| Crystal | Space group | Case | Theory | Remark | Result |
|---|---|---|---|---|---|
| ScSbO4 | P2/c | - | r2SCAN meta-GGA | - | largest eigenvalue of κ_lat (r2SCAN, phonon BTE, T = 300 K) 18.07 W m-1 K-1; r2SCAN lattice thermal conductivity to linear CTE ratio κ_L/α at room temperature 3.55 MW/m |
| SiB₄O₈ | C2 | temperature: 300 | r2SCAN meta-GGA | - | largest eigenvalue of κ_lat (r2SCAN, phonon BTE, T = 300 K) 73.59 W m-1 K-1; average lattice thermal conductivity κ_L at room temperature without isotope scattering (Boltzmann transport equation, r2SCAN) 56.51 W m-1 K-1; 4-phonon to total scattering rate ratio for heat-carrying modes (phonon BTE, r2SCAN, 300 K) 5.7 %; thermal-conductivity-weighted median phonon mean free path at room temperature from r2SCAN BTE calculations 185.6 nm; phononic thermal conductivity κ_ph parallel to the crystallographic a axis at room temperature from the BTE at the r2SCAN level 72.29 W m-1 K-1; κ_ph(300 K) parallel to b from the Peierls–Boltzmann equation at the r²SCAN level 49.75 W m-1 K-1 |
| BeGeP₂ | I-42d | temperature: 300 | r2SCAN meta-GGA | - | largest eigenvalue of κ_lat (r2SCAN, phonon BTE, T = 300 K) 69.93 W m-1 K-1; average lattice thermal conductivity κ_L at room temperature without isotope scattering (Boltzmann transport equation, r2SCAN) 80.88 W m-1 K-1; 4-phonon to total scattering rate ratio for heat-carrying modes (phonon BTE, r2SCAN, 300 K) 5.3 %; thermal-conductivity-weighted median phonon mean free path at room temperature from r2SCAN BTE calculations 521.8 nm; phononic thermal conductivity κ_ph parallel to the crystallographic a axis at room temperature from the BTE at the r2SCAN level 66.60 W m-1 K-1; κ_ph(300 K) parallel to b from the Peierls–Boltzmann equation at the r²SCAN level 66.60 W m-1 K-1 |
| Na2Li2B2O5 | Cmcm | - | r2SCAN meta-GGA | - | largest eigenvalue of κ_lat (r2SCAN, phonon BTE, T = 300 K) 4.18 W m-1 K-1 |
| Cd₂Sn₂As₃P | C2 | - | r2SCAN+rVV10 | - | largest eigenvalue of κ_lat (r2SCAN, phonon BTE, T = 300 K) 8.65 W m-1 K-1 |
| Cs2Cd2InAlTe6 | C2 | - | r2SCAN meta-GGA | - | largest eigenvalue of κ_lat (r2SCAN, phonon BTE, T = 300 K) 0.33 W m-1 K-1 |
| CuCdAuSiTe₄ | I-4 | temperature: 300 | r2SCAN+rVV10 | - | largest eigenvalue of κ_lat (r2SCAN, phonon BTE, T = 300 K) 0.54 W m-1 K-1; average lattice thermal conductivity κ_L at room temperature without isotope scattering (Boltzmann transport equation, r2SCAN) 0.49 W m-1 K-1; 4-phonon to total scattering rate ratio for heat-carrying modes (phonon BTE, r2SCAN, 300 K) 30.0 %; thermal-conductivity-weighted median phonon mean free path at room temperature from r2SCAN BTE calculations 4.6 nm; phononic thermal conductivity κ_ph parallel to the crystallographic a axis at room temperature from the BTE at the r2SCAN level 0.54 W m-1 K-1; κ_ph(300 K) parallel to b from the Peierls–Boltzmann equation at the r²SCAN level 0.54 W m-1 K-1 |
| SrMn₄Be₁₀As₁₀ | C2/m | temperature: 300 | r2SCAN meta-GGA | without scattering by spins | largest eigenvalue of κ_lat (r2SCAN, phonon BTE, T = 300 K) 2.17 W m-1 K-1; average lattice thermal conductivity κ_L at room temperature without isotope scattering (Boltzmann transport equation, r2SCAN) 1.93 W m-1 K-1; phononic thermal conductivity κ_ph parallel to the crystallographic a axis at room temperature from the BTE at the r2SCAN level 2.16 W m-1 K-1; κ_ph(300 K) parallel to b from the Peierls–Boltzmann equation at the r²SCAN level 1.98 W m-1 K-1; κ_L,c(300 K) from DFT (r2SCAN) + phonon BTE 1.64 W m-1 K-1 |
| Ba4ZrSb4 | P-1 | temperature: 300 | r2SCAN meta-GGA | - | largest eigenvalue of κ_lat (r2SCAN, phonon BTE, T = 300 K) 0.55 W m-1 K-1; average lattice thermal conductivity κ_L at room temperature without isotope scattering (Boltzmann transport equation, r2SCAN) 0.47 W m-1 K-1; 4-phonon to total scattering rate ratio for heat-carrying modes (phonon BTE, r2SCAN, 300 K) 16.1 %; thermal-conductivity-weighted median phonon mean free path at room temperature from r2SCAN BTE calculations 5.4 nm; phononic thermal conductivity κ_ph parallel to the crystallographic a axis at room temperature from the BTE at the r2SCAN level 0.49 W m-1 K-1; κ_ph(300 K) parallel to b from the Peierls–Boltzmann equation at the r²SCAN level 0.47 W m-1 K-1 |
| Cs₃Rb₆Tl₃Re₁₂Te₂₉Se | R3 | - | r2SCAN+rVV10 | - | largest eigenvalue of κ_lat (r2SCAN, phonon BTE, T = 300 K) 0.19 W m-1 K-1 |
| BaGeSi | P21/m | - | r2SCAN meta-GGA | - | largest eigenvalue of κ_lat (r2SCAN, phonon BTE, T = 300 K) 1.27 W m-1 K-1 |
| Be₂SeS | I-42d | temperature: 300 | r2SCAN meta-GGA | - | largest eigenvalue of κ_lat (r2SCAN, phonon BTE, T = 300 K) 61.38 W m-1 K-1; average lattice thermal conductivity κ_L at room temperature without isotope scattering (Boltzmann transport equation, r2SCAN) 66.74 W m-1 K-1; 4-phonon to total scattering rate ratio for heat-carrying modes (phonon BTE, r2SCAN, 300 K) 3.0 %; thermal-conductivity-weighted median phonon mean free path at room temperature from r2SCAN BTE calculations 313.2 nm; phononic thermal conductivity κ_ph parallel to the crystallographic a axis at room temperature from the BTE at the r2SCAN level 52.51 W m-1 K-1; κ_ph(300 K) parallel to b from the Peierls–Boltzmann equation at the r²SCAN level 52.51 W m-1 K-1 |
| MgZnO₂ | Pmc2₁ | temperature: 300 | r2SCAN meta-GGA | - | largest eigenvalue of κ_lat (r2SCAN, phonon BTE, T = 300 K) 38.87 W m-1 K-1; average lattice thermal conductivity κ_L at room temperature without isotope scattering (Boltzmann transport equation, r2SCAN) 35.64 W m-1 K-1; 4-phonon to total scattering rate ratio for heat-carrying modes (phonon BTE, r2SCAN, 300 K) 5.9 %; thermal-conductivity-weighted median phonon mean free path at room temperature from r2SCAN BTE calculations 113.6 nm; phononic thermal conductivity κ_ph parallel to the crystallographic a axis at room temperature from the BTE at the r2SCAN level 38.87 W m-1 K-1; κ_ph(300 K) parallel to b from the Peierls–Boltzmann equation at the r²SCAN level 28.21 W m-1 K-1 |
| ZnIn₂GeN₄ | Pmn2₁ | temperature: 300, grain: 20 | r2SCAN+rVV10 | - | largest eigenvalue of κ_lat (r2SCAN, phonon BTE, T = 300 K) 37.88 W m-1 K-1; average lattice thermal conductivity κ_L at room temperature without isotope scattering (Boltzmann transport equation, r2SCAN) 35.95 W m-1 K-1; 4-phonon to total scattering rate ratio for heat-carrying modes (phonon BTE, r2SCAN, 300 K) 3.9 %; thermal-conductivity-weighted median phonon mean free path at room temperature from r2SCAN BTE calculations 254.8 nm; phononic thermal conductivity κ_ph parallel to the crystallographic a axis at room temperature from the BTE at the r2SCAN level 33.31 W m-1 K-1; κ_ph(300 K) parallel to b from the Peierls–Boltzmann equation at the r²SCAN level 33.08 W m-1 K-1 |
| ZnBe₄Te₅ | I-4 | temperature: 300 | r2SCAN meta-GGA | - | largest eigenvalue of κ_lat (r2SCAN, phonon BTE, T = 300 K) 22.33 W m-1 K-1; average lattice thermal conductivity κ_L at room temperature without isotope scattering (Boltzmann transport equation, r2SCAN) 25.39 W m-1 K-1; 4-phonon to total scattering rate ratio for heat-carrying modes (phonon BTE, r2SCAN, 300 K) 6.0 %; thermal-conductivity-weighted median phonon mean free path at room temperature from r2SCAN BTE calculations 177.3 nm; phononic thermal conductivity κ_ph parallel to the crystallographic a axis at room temperature from the BTE at the r2SCAN level 22.33 W m-1 K-1; κ_ph(300 K) parallel to b from the Peierls–Boltzmann equation at the r²SCAN level 22.33 W m-1 K-1 |
| Li₂MgSiO₄ | I-4 | temperature: 300 | r2SCAN meta-GGA | - | largest eigenvalue of κ_lat (r2SCAN, phonon BTE, T = 300 K) 21.81 W m-1 K-1; average lattice thermal conductivity κ_L at room temperature without isotope scattering (Boltzmann transport equation, r2SCAN) 17.72 W m-1 K-1; 4-phonon to total scattering rate ratio for heat-carrying modes (phonon BTE, r2SCAN, 300 K) 4.7 %; thermal-conductivity-weighted median phonon mean free path at room temperature from r2SCAN BTE calculations 40.0 nm; phononic thermal conductivity κ_ph parallel to the crystallographic a axis at room temperature from the BTE at the r2SCAN level 15.17 W m-1 K-1; κ_ph(300 K) parallel to b from the Peierls–Boltzmann equation at the r²SCAN level 15.17 W m-1 K-1 |
| pseudobrookite-type Sc₂TiO₅ | - | temperature: 300 | r2SCAN meta-GGA | - | largest eigenvalue of κ_lat (r2SCAN, phonon BTE, T = 300 K) 9.54 W m-1 K-1; average lattice thermal conductivity κ_L at room temperature without isotope scattering (Boltzmann transport equation, r2SCAN) 9.01 W m-1 K-1; 4-phonon to total scattering rate ratio for heat-carrying modes (phonon BTE, r2SCAN, 300 K) 7.8 %; thermal-conductivity-weighted median phonon mean free path at room temperature from r2SCAN BTE calculations 39.2 nm; phononic thermal conductivity κ_ph parallel to the crystallographic a axis at room temperature from the BTE at the r2SCAN level 9.33 W m-1 K-1; κ_ph(300 K) parallel to b from the Peierls–Boltzmann equation at the r²SCAN level 8.13 W m-1 K-1 |
| Cs2Ge2Te5 | C2/c | temperature: 300 | r2SCAN+rVV10 | - | largest eigenvalue of κ_lat (r2SCAN, phonon BTE, T = 300 K) 0.21 W m-1 K-1; average lattice thermal conductivity κ_L at room temperature without isotope scattering (Boltzmann transport equation, r2SCAN) 0.16 W m-1 K-1; 4-phonon to total scattering rate ratio for heat-carrying modes (phonon BTE, r2SCAN, 300 K) 21.3 %; thermal-conductivity-weighted median phonon mean free path at room temperature from r2SCAN BTE calculations 3.6 nm; phononic thermal conductivity κ_ph parallel to the crystallographic a axis at room temperature from the BTE at the r2SCAN level 0.17 W m-1 K-1; κ_ph(300 K) parallel to b from the Peierls–Boltzmann equation at the r²SCAN level 0.14 W m-1 K-1 |
| CsVW₂S₆ | P-62m | temperature: 300 | r2SCAN+rVV10 | - | largest eigenvalue of κ_lat (r2SCAN, phonon BTE, T = 300 K) 10.00 W m-1 K-1; average lattice thermal conductivity κ_L at room temperature without isotope scattering (Boltzmann transport equation, r2SCAN) 7.13 W m-1 K-1; 4-phonon to total scattering rate ratio for heat-carrying modes (phonon BTE, r2SCAN, 300 K) 10.7 %; thermal-conductivity-weighted median phonon mean free path at room temperature from r2SCAN BTE calculations 46.8 nm; phononic thermal conductivity κ_ph parallel to the crystallographic a axis at room temperature from the BTE at the r2SCAN level 10.00 W m-1 K-1; κ_ph(300 K) parallel to b from the Peierls–Boltzmann equation at the r²SCAN level 10.00 W m-1 K-1 |
| monoclinic InNbO₄ | - | temperature: 300 | r2SCAN meta-GGA | - | largest eigenvalue of κ_lat (r2SCAN, phonon BTE, T = 300 K) 12.22 W m-1 K-1; average lattice thermal conductivity κ_L at room temperature without isotope scattering (Boltzmann transport equation, r2SCAN) 9.59 W m-1 K-1; 4-phonon to total scattering rate ratio for heat-carrying modes (phonon BTE, r2SCAN, 300 K) 4.1 %; thermal-conductivity-weighted median phonon mean free path at room temperature from r2SCAN BTE calculations 37.5 nm; phononic thermal conductivity κ_ph parallel to the crystallographic a axis at room temperature from the BTE at the r2SCAN level 9.88 W m-1 K-1; κ_ph(300 K) parallel to b from the Peierls–Boltzmann equation at the r²SCAN level 6.67 W m-1 K-1 |
| SrBeSbF | P4/nmm | temperature: 300 | r2SCAN meta-GGA | - | largest eigenvalue of κ_lat (r2SCAN, phonon BTE, T = 300 K) 7.53 W m-1 K-1; average lattice thermal conductivity κ_L at room temperature without isotope scattering (Boltzmann transport equation, r2SCAN) 6.24 W m-1 K-1; 4-phonon to total scattering rate ratio for heat-carrying modes (phonon BTE, r2SCAN, 300 K) 9.9 %; thermal-conductivity-weighted median phonon mean free path at room temperature from r2SCAN BTE calculations 16.4 nm; phononic thermal conductivity κ_ph parallel to the crystallographic a axis at room temperature from the BTE at the r2SCAN level 7.53 W m-1 K-1; κ_ph(300 K) parallel to b from the Peierls–Boltzmann equation at the r²SCAN level 7.53 W m-1 K-1 |
| ZrTiRu₄Ge₂ | P4/mmm | temperature: 300 | r2SCAN meta-GGA | - | largest eigenvalue of κ_lat (r2SCAN, phonon BTE, T = 300 K) 17.50 W m-1 K-1; average lattice thermal conductivity κ_L at room temperature without isotope scattering (Boltzmann transport equation, r2SCAN) 20.85 W m-1 K-1; 4-phonon to total scattering rate ratio for heat-carrying modes (phonon BTE, r2SCAN, 300 K) 9.0 %; thermal-conductivity-weighted median phonon mean free path at room temperature from r2SCAN BTE calculations 26.5 nm; phononic thermal conductivity κ_ph parallel to the crystallographic a axis at room temperature from the BTE at the r2SCAN level 17.50 W m-1 K-1; κ_ph(300 K) parallel to b from the Peierls–Boltzmann equation at the r²SCAN level 17.50 W m-1 K-1 |
| majindeite (Mg₂Mo₃O₈) | - | temperature: 300 | r2SCAN meta-GGA | - | largest eigenvalue of κ_lat (r2SCAN, phonon BTE, T = 300 K) 22.42 W m-1 K-1; average lattice thermal conductivity κ_L at room temperature without isotope scattering (Boltzmann transport equation, r2SCAN) 19.96 W m-1 K-1; 4-phonon to total scattering rate ratio for heat-carrying modes (phonon BTE, r2SCAN, 300 K) 2.0 %; thermal-conductivity-weighted median phonon mean free path at room temperature from r2SCAN BTE calculations 77.2 nm; phononic thermal conductivity κ_ph parallel to the crystallographic a axis at room temperature from the BTE at the r2SCAN level 22.42 W m-1 K-1; κ_ph(300 K) parallel to b from the Peierls–Boltzmann equation at the r²SCAN level 22.42 W m-1 K-1 |
| BeTe | P6₃mc | temperature: 300 | r2SCAN meta-GGA | - | largest eigenvalue of κ_lat (r2SCAN, phonon BTE, T = 300 K) 58.95 W m-1 K-1; average lattice thermal conductivity κ_L at room temperature without isotope scattering (Boltzmann transport equation, r2SCAN) 102.00 W m-1 K-1; 4-phonon to total scattering rate ratio for heat-carrying modes (phonon BTE, r2SCAN, 300 K) 9.7 %; thermal-conductivity-weighted median phonon mean free path at room temperature from r2SCAN BTE calculations 140.0 nm; phononic thermal conductivity κ_ph parallel to the crystallographic a axis at room temperature from the BTE at the r2SCAN level 58.95 W m-1 K-1; κ_ph(300 K) parallel to b from the Peierls–Boltzmann equation at the r²SCAN level 58.95 W m-1 K-1 |